Simulation summary

Formula  Space group  Functional  avg. distance from Nb to its 4 NNs [angstrom]  avg. distance from Ta to its 4 NNs [angstrom]
Y2TaNbO8  P2  DFT-PBEsol  1.915  1.927